Calculated properties

SrCu2O2 in I41/amd, Sr 3d core level, reference: strontium, in space group 225 / DFT (r2SCAN) / binding energy from the valence band top: 132.82 eV / binding energy shift: -1.38 eV / initial state part of the shift: -2.69 eV / screening part of the shift: 1.31 eV